First-principles data

compound & space group & method & g(E$_{F}$) [per eV per atom] \\
\hline
intermetallic MnFeCoGa & Pmmm & DFT-r2SCAN & 0.49 \\
intermetallic Fe$_{4}$Ni$_{15}$Zn & P4/mmm & DFT-r2SCAN & 0.51 \\
intermetallic LaYRh$_{2}$In$_{4}$ & Amm2 & DFT-r2SCAN & 0.44 \\
Mg$_{5}$Pd$_{6}$As (magnesium palladium arsenide) & Cmmm & DFT-r2SCAN & 0.36 \\
Ti6CrRh5 & Cmmm & DFT-r2SCAN & 0.88 \\
SrAu8Zn4 & I4/mmm & DFT-r2SCAN & 0.29 \\
CaYNi4Si4 & P4/mmm & DFT-r2SCAN & 0.53 \\
intermetallic LaAu$_{2}$AlSn & P4/nmm & DFT-r2SCAN & 0.36 \\
CoNi3Pd & P21/m & DFT-r2SCAN & 1.19 \\
As4 Ni2 Pd2 Ti2 Zr1 & Pm & DFT-r2SCAN & 0.19 \\
intermetallic BaNi$_{2}$Ir & R3m & DFT-r2SCAN & 0.82 \\
intermetallic La$_{8}$GaBi$_{5}$ & I$\bar{4}$ & r2SCAN+rVV10 & 0.73 \\